With HSE06 on r2SCAN+rVV10 geometries, we obtain for Hf₀.₅Zr₀.₅O₂ in the tetragonal P42/nmc phase with 18.8% silicon substitution on the cation sublattice (zero stress, one Hf₁₃Zr₁₃Si₆O₆₄ special quasirandom structure (SQS)) (remark: the same calculation in r2SCAN+rVV10 missed its lab check; the monoclinic phase is strongly distorted; the tetragonal cell is distorted, and is tetragonal only on average) an energy relative to the monoclinic phase of -17.2 meV per formula unit.
Calculations on gaseous ScH2(OH)⁺ (doublet, rearranged, cation of: dihydrido(hydroxo)scandium) with ωB97X-D3(BJ) yield a ZPVE of 0.728 eV, a lowest harmonic vibrational frequency of 185 1/cm and a highest ν_harm of 4017 1/cm.